With PET-OMat-S (machine-learned potential), we obtain for YAl4BN6 (P3m1, #156) an atomic volume of 11.0 Å^3/atom.